Calculated properties

scalar-relativistic r²SCAN run on an isolated pair of neutral Cr and Co atoms, lowest electronic state found finished: energy of the HOMO with the atoms 0.5 Å apart = -4.14 eV, energy of the HOMO with the atoms 0.6 Å apart = -4.32 eV, energy of the HOMO with the atoms 0.7 Å apart = -4.18 eV, energy of the HOMO with the atoms 0.8 Å apart = -3.16 eV, energy of the HOMO with the atoms 0.9 Å apart = -3.40 eV, energy of the HOMO with the atoms 1 Å apart = -3.40 eV
LAK on r²SCAN geometries run on InGaZnO4 (amorphous, low density, 5.53 g/cm³), Zn atom (bonded to 4 O; 3.44 Å from the defect) at interstitial H (charge -1; as H on metal; nearest metals Zn at 1.7 Å, In at 1.9 Å, Zn at 2.9 Å, In at 2.9 Å and In at 3.4 Å) (remark: such values missed their lab check; a learned potential made the glass; usually not the lowest form at this charge) finished: nuclear quadrupole coupling constant C_Q of ⁶⁷Zn = 28.5 MHz
RPBE + a Boltzmann size-effect model run on L10 MgIn, grain-boundary-free, perfectly rough surfaces (p = 0), orientationally averaged (remark: not checked against measurements; its bulk resistivity comes from a calculation that missed its lab check) finished: film resistivity ρ at t = 5 nm, T = 295 K = 14.1 μΩ cm, film resistivity ρ at t = 10 nm, T = 295 K = 10.2 μΩ cm, film resistivity ρ at t = 20 nm, T = 295 K = 8.14 μΩ cm, film resistivity ρ at t = 50 nm, T = 295 K = 6.89 μΩ cm
scalar-relativistic LDA run on isolated Co⁰–I⁰ atom pair, lowest-energy electronic solution found, classical scattering integral over the repulsive part of the pair potential, energy as ECM (remark: not checked against measurements) finished: elastic momentum-transfer cross section Qm at 100 eV = 4.29 Å², elastic momentum-transfer cross section Qm at 300 eV = 2.76 Å², elastic momentum-transfer cross section Qm at 1000 eV = 1.51 Å², elastic momentum-transfer cross section Qm at 3000 eV = 0.802 Å²
HSE06 ΔSCF on r²SCAN+rVV10 geometries run on β-Si3N4(0001) termination carrying 6.0 NH2 + 6.0 NH per nm², Zn atom (bonded to 2 C, and to N of the surface) of intact adsorbed ZnMe2, coverage = 0.67/nm2 (remark: its lab check passed, but had no case like this; its calibration, in a metal, may not carry over) finished: binding energy Eb of the zinc 2p3/2 level with respect to the vacuum level of the surface without adsorbates (calibrated to one measured line) = 1025.48 eV
DFT-LDA run on Ca- and Mo-codoped o-ZrO2 (Pca2₁), Ca at 3.12% and Mo at 3.12% of the cation sublattice, zero stress, single Zr30CaMoO64 SQS, homogeneous polarization switching via the tetragonal phase (remark: not checked against measurements) finished: ferroelectric switching barrier = 29.6 meV per formula unit, energy difference between the reversed and initial states at fixed dopant positions = -3.3 meV per formula unit, ½ΔP on switching, c-axis component = 56.1 μC/cm²
r²SCAN+rVV10 run on one Rh atom on free-standing monolayer 1H-MoS2 with two S vacancies, one in each face and as close as they can be (remark: not checked against measurements) finished: out-of-plane migration barrier through the layer from the landing site = 2.80 eV
rev-vdW-DF2 run on CH/C54-TiSi2(111) (Si-terminated) finished: d_min(C–Si), adsorbate C to surface Si = 1.88 angstrom, d_min(C–Ti), adsorbate C to surface Ti = 2.22 angstrom, r(C–H) within the adsorbate = 1.10 angstrom
DFT-LDA run on parallel bilayer van der Waals heterostructure of SnS2 on ZrS2 undergoing interlayer sliding from AbC AbC to AbC BcA, site letters run upward, cations lowercase and anions uppercase, layers constrained to equal in-plane lattice constants (remark: not checked against measurements) finished: peak interlayer shear stress (out of AbC AbC stacking) = 522 MPa
r²SCAN+rVV10 run on one Co atom on free-standing pristine monolayer 1H-WSe2, at 4% biaxial tension (remark: not checked against measurements; a trap on the path costs more to leave) finished: out-of-plane migration barrier through the layer from the landing site = 0.36 eV
ωB97M-V//ωB97X-D3(BJ) run on gas-phase ion-pair formation e⁻ + Mo(PMe3)2 → Mo(PMe3)⁻ + PMe3⁺ + e⁻ (remark: not checked against measurements) finished: 0 K thermochemical limit for the reaction = 8.69 eV
r²SCAN+rVV10 run on perovskite SrTiO3 with 1 Sc for Ti and 1 F for O in 4 formula units, lowest arrangement found, stress-free, space group P1 (remark: not checked against measurements) finished: mean Sr–X distance (X = bonded atom) = 2.721 angstrom, shortest nearest-neighbour bond length at Sr sites = 2.541 angstrom, ECoN(Sr) = 10.6, largest deviation of Sr from its ideal lattice site = 0.13 angstrom, mean Ti–X distance (X = bonded atom) = 1.944 angstrom, shortest nearest-neighbour bond length at Ti sites = 1.814 angstrom
r²SCAN ΔSCF on HSE06 geometries run on HfO2/SiO2/Si(001) stack with La doping in the dielectric, O atom (bonded to 2 Si at 1.61 to 1.69 Å with an angle of 134°; 3.5 Å from the defect's centre; 0.9 Å into the amorphous SiO2 from the Si/SiO2 interface at the channel's lower face) at a Si dangling bond (backed by three Si) (charge -1; 0.4 Å into the Si from the Si/SiO2 interface at the channel's lower face) in a stack (remark: atoms' shifts narrowly missed their lab check; one small model of the interface) finished: O 1s binding energy shift with respect to the same atom without the defect = -0.48 eV
ωB97M-V//r²SCAN+rVV10 run on clean m-HfO2(-111), etch step *HfF + HF(g) → *HfF-F + H (on 1 O) (HF splitting its H-F bond; once the site has reacted with 1 HF), in-plane supercell area: 1.31 nm2 (remark: not checked against measurements) finished: binding energy of the reactant on the surface before reaction (negative if bound) = -1.21 eV, reaction energy from the separated reactants to the product = -1.46 eV
ωB97X-D3(BJ) run on product complex of the gas-phase silylation Rh(C2H4)2Cp + SiH4 → Rh(C2H4)2(SiH3) + CpH, total electron spin 0 finished: ΔS(298 K, 1 bar) relative to separated reactants = -145.5 J/(mol K), q_Hirshfeld (first reactant fragment) = 0.05 e
r²SCAN molecular dynamics run on MoS2 in the monolayer limit, one impact of a neutral 25 eV He atom, incident along the normal, aimed at a point 0.1 Å from the highest Mo atom, on a line that passes 1.77 Å from S at the top and 1.80 Å from S at the top, slab at 0 K, depths below the host's highest atom, negative above it (remark: one trajectory, not a mean) finished: projectile kinetic energy Ek at time 12.5 fs = 12.98 eV, projectile kinetic energy Ek at time 14.9 fs = 17.35 eV, projectile kinetic energy Ek at time 17.1 fs = 20.06 eV, projectile kinetic energy Ek at time 19.1 fs = 21.04 eV, projectile kinetic energy Ek at time 21.2 fs = 21.29 eV
PBEsol at r²SCAN's lattice run on bixbyite indium oxide [Ia-3], O_i–Ga_In pair, charge +2, C1 symmetry, local vibrational mode: the 2nd highest of 2, an asymmetric O-O-O stretch (remark: its lab check passed, but had no case like this) finished: wave number within the harmonic approximation = 637 cm^-1
LAK + Boltzmann transport run on hcp Ru(10-10) roughened by 0.5 monolayer of its own atoms on random lattice sites and then with 7.6 O atoms per nm², deposited at random and annealed, mean of 2 samples, cut with its top layer 0.78 Å above the next, 92 Å² surface cell (remark: the same calculation in r2SCAN missed its lab check) finished: diffusivity of surface scattering, 1 - p (0 if perfectly specular) = 0.831, resistivity size-effect coefficient per surface, Δρ × t, thick-film limit, average over current directions = 5.62 μΩ cm nm, surface-scattering contribution to the resistivity–thickness product per surface, thick-film limit, current along [1-210] = 7.68 μΩ cm nm, surface-scattering contribution to the resistivity–thickness product per surface, thick-film limit, current along [0001] = 3.56 μΩ cm nm
ωB97X-D3(BJ) run on initial complex formed between IrF6 and HI in the gas phase before protolytic cleavage to IrF5I and HF, S = 3/2 finished: net spin population on the first reactant fragment = 2.29
DFT (r2SCAN) run on monoclinic gallium oxide, Pb_Ga defect, charge +1, on the Ga site with 6 O at 1.94 to 2.07 Å, atom: O with 2 Ga at 1.86 to 1.97 Å and 1 Pb at 2.11 Å, 2.1 Å from the defect finished: ground-state Bader charge of O = -1.22 e, O Bader charge variation ΔQ with respect to the perfect lattice = 0.08 e
r²SCAN+rVV10 run on single Li atom on suspended 1H-MoS2 monolayer with a 21.8° 5-7 tilt grain boundary having S-S bonds, at the site where it adsorbs finished: Li Bader charge = 0.91 e, r_min(Li–S) = 2.39 angstrom, r_min(Li–Mo) = 3.07 angstrom
DFT (r2SCAN) run on cubic diamond (carbon), V_C defect, overall spin moment 0 μB when the defect charge is 0, 1 μB when it is -1, metastable arrangement when it is -1 (remark: the spin is unsure; may be a broken-symmetry spin state; this method missed its lab check) finished: (0/-) charge transition level above the VBM = 2.10 eV, (0/-) charge transition level below the CBM = 2.26 eV
r²SCAN+rVV10 on r²SCAN geometries run on Ge interstitial in a-Al2O3, ensemble mean over amorphous models, lowest-energy site in each (remark: not checked against measurements; a learned potential made the glass) finished: (4+/2+) charge transition level above the VBM = 0.96 eV, (2+/0) charge transition level above the VBM = 2.93 eV
PBE0-D3(BJ) on r²SCAN+rVV10 geometries run on amorphous TiO2, reaction Ti-O + NH3 → Ti-NH2 + H-O of one molecule with one Ti-O bond, at one 1.79 Å bond picked for a low product, with the attacked Ti bonded to 5 O, and the leaving O to 2 Ti at an angle of 138° to the bond (remark: a learned potential made the glass) finished: calculated electronic gap of the cell at k = 0 before the gas molecule enters = 4.97 eV, calculated Eg(Γ) of the cell in the reactant complex = 5.02 eV